First-principles data

Within PBEsol, NaAs (P2_12_12_1, orthorhombic) is found to have a direction-averaged hole mass mh (harmonic mean) of 0.577 m_e.
Bi2FeAlO6 (R3) (+3% biaxial strain in the (0001) plane) was studied in vdW-DF-cx (remark: not the ground state), where its maximum spin magnetic moment on a single atom equals 3.945 μ_B.
Within r²SCAN, ReMo3S8 (P-6m2, hexagonal) (P = 1.5 GPa) is found to have a density of electronic states g(E) within roughly 0.4 eV on either side of the Fermi level of 0.233 states/eV per atom.
Within PBEsol, Sn3N2P2 (P2_1/m, monoclinic) is found to have an average volume per atom of 21 Å³ per atom.
AgMo (Cmmm, orthorhombic) was studied in TPSS, where its ΔEf equals 0.5 eV per atom.
PtZrSi2 (Pmma, orthorhombic) was studied in PET-OMat-S (machine-learned potential), where its ΔEf equals -0.7 eV per atom.
R8 Si (R-3, rhombohedral) (biaxially strained by +1% in the (0001) plane) was studied in HSE03, where its calculated Eg (direct) equals 1.371 eV. Measurements on unstrained Si (phase not stated) find a smallest direct gap of 3.4 eV (4.2 K, at the Γ point).
Within PBE, ZnCd3Mg2Te6 (C222, orthorhombic) is found to have an electron band mass of 0.10 m_e.
V2MgO4 (I4_1/amd, tetragonal) (biaxially strained by +1% in the (001) plane) was studied in PBEsol, where its strain perpendicular to the (001) plane equals -1.285 %.
Within MS2, K2CuFeF6 (P4/mmm) is found to have a density of electronic states g(E) within roughly 0.2 eV on either side of the Fermi level of 0.257 states/eV per atom, a spin polarization around the Fermi energy of -21.56 % and a maximum spin magnetic moment on a single atom of 1.624 μ_B.
TiMoN2 (P3m1) was studied in PBE, where its density of electronic states g(E) within roughly 0.2 eV on either side of the Fermi level equals 0.440 states/eV per atom and its Fermi velocity averaged over the Fermi surface equals 2.387 10⁵ m/s.
WTaN2 (Pmm2, orthorhombic) (biaxially strained by +1% in the (010) plane) was studied in PBE, where its density of electronic states g(E) within roughly 0.2 eV on either side of the Fermi level equals 0.397 states/eV per atom and its Fermi velocity averaged over the Fermi surface equals 5.053 10⁵ m/s.
Within PBEsol, ordered CuIn0.5Ga0.5O2 (P-3m1, trigonal) (+2.4% strain applied along the [1-100] axis) is found to have an average strain perpendicular to the loading direction of -0.614 %.
Within MACE-MPA-0+D3(BJ) (machine-learned potential), α-PbO2-type GeO2 is found to have a ΔEf of -1.9 eV per atom. In the lab, GeO2 (phase not stated) shows a formation enthalpy of -580 kJ/mol (298 K).
Within rSCAN, MnGeTe2 (Pmmm, orthorhombic) is found to have a maximum spin magnetic moment on a single atom of 4.167 μ_B.
Within PBE, ordered Sn0.25Ge0.75 (P-4m2, tetragonal) (remark: without LO-TO splitting) is found to have a highest optical phonon frequency at Γ of 243 cm^-1.